DFT results

r²SCAN predicts that MgMnCu2N (P4/mmm) has a reflectivity R(λ = 589 nm) of 45.30 %, an index of refraction at 589 nm of 2.168, a k (589 nm) of 2.412, an index of refraction at 193 nm of 1.369 and a k (193 nm) of 1.714.
HSE12s gives PtTa2Te6 (C2/m) a density of states within about 0.2 eV of the Fermi energy of 0.368 states/eV per atom.
MS-PBEl predicts that Ti3Te (Pm-3n) (-1% uniaxial strain along [001]) has an average volume per atom of 17.3 A^3/atom.
PET-MAD-S 1.6 (machine-learned potential) predicts that Zr3NbC2N2 (R-3m) has a formation energy of -1.46 eV per atom.
rev-vdW-DF2 gives TiTa₂Sr₃O₉ (P3̄m1) a formation energy of -3.25 eV per atom.
WC predicts that MoYN₂ (R3̄m) has a density of states within about 0.2 eV of the Fermi energy of 0.420 states/eV per atom and a mean carrier speed at the Fermi energy of 4.045 10⁵ m/s.
SevenNet-0 (machine-learned potential) gives Zn₃V (P6₃/mmc) a compression modulus of 95 GPa.
r2SCAN+rVV10 predicts that Ti2P (Pnma) (remark: doubtful: it includes the strain energy of another functional's geometry) has a formation energy of -1.19 eV per atom.
HSE predicts that CsBe4P3 (P4/mmm) has a calculated Eg^dir of 1.564 eV.
rVV10 predicts that C₁₆H₄F₆P₂O₂ (P1̄) has an average electron effective mass of 3.28 m₀.
GGA-PBEsol predicts that InTi₂Te₄ (P2/m) has a formation energy of -0.58 eV per atom.
r²SCAN predicts that Ti₂O₃ (Ia3̄) has a compression modulus of 203 GPa. When Ti2O3 (α-Al2O3 type, R-3c) is measured, the bulk modulus is 207.63 GPa (296 K, adiabatic, Hill average of single-crystal constants, ultrasonic pulse).
r²SCAN predicts that TlNaO (Pmmn) has an average volume per atom of 20.2 A^3/atom.
vdW-DF-C09 predicts that TaHfSe₄ (C2/m) has a density of states within about 0.2 eV of the Fermi energy of 0.372 states/eV per atom.
HSE gives EuHCl (P4/nmm) a calculated band-gap energy of 1.95 eV.
r²SCAN gives WTiRb₂N₄ (I4̄) an average volume per atom of 18.6 A^3/atom.
PET-OMat-S (machine-learned potential) gives Fe₅BGe₂ (I4/mcm) an average volume per atom of 11.3 A^3/atom.
HSE predicts that BiIn₂Te (P4/mmm) (in the unit cell of In₂BiSe) has a density of states within about 0.2 eV of the Fermi energy of 0.282 states/eV per atom and a mean carrier speed at the Fermi energy of 11.70 10⁵ m/s.
r²SCAN predicts that Ba₃GeS₄ (P4/mmm) has an E_onset (α = 10 μm⁻¹) of 1.840 eV, a reflectivity R(λ = 589 nm) of 31.09 %, an index of refraction at 589 nm of 3.377, a k (589 nm) of 0.665, an index of refraction at 193 nm of 2.065 and a k (193 nm) of 1.152.
M06-SX gives C₂₂H₁₂S₂ (P2₁) (under 6 GPa pressure) a calculated band-gap energy of 1.82 eV.
SevenNet-l3i5 (machine-learned potential) gives Al₂NiRu₄W (R3̄m) a wavenumber of the lowest-lying optical phonon at the Brillouin zone centre (negative if imaginary) of 81.61 1/cm.
PBEsol+D3(BJ) predicts that SnCs₂Cl₄I₂ (I4/mmm) has a formation energy of -1.60 eV per atom.
EV93 gives Cu₂Rb₂STe (Amm2) a mean high-frequency relative permittivity of 4.042 and a mean long-wavelength refractive index of 2.011.
r²SCAN gives VScNO (P4/mmm) a formation energy of -2.31 eV per atom.